Simulation summary

compound  space group  case  functional  remark  average DOS within approximately ±0.2 eV of the Fermi level [states/eV per atom]
BiAg₃Te₄  I4/mmm  same cell size and shape as In₃BiTe₄  r2SCAN meta-GGA  doubtful  0.710
RuZrK₂O₆  Fm-3m  -  HSE06 hybrid DFT  doubtful: a missing or small moment may come from starting with too little spin, or none  0.421